Computed values

GeSe (germanium(II) selenide) [Cmcm, orthorhombic]
functional: vdW-DF-C09
min. optical phonon freq. at Γ (imag. as negative): 38.52 cm⁻¹

CrCdGaF6 [P312]
functional: DFT (PBEsol)
min. optical phonon freq. at Γ (imag. as negative): 54.13 cm⁻¹

Sr2Zn3Ge [R-3m]
functional: SevenNet-l3i5 (machine-learned potential)
remark: doubtful: it relaxed to a cell whose proportions differ from the given one's by over 8%
min. optical phonon freq. at Γ (imag. as negative): -41.12 cm⁻¹

PCl₃ (phosphorus(III) chloride) [P6₃, hexagonal]
functional: r2SCAN+D3(BJ)
min. optical phonon freq. at Γ (imag. as negative): 46.17 cm⁻¹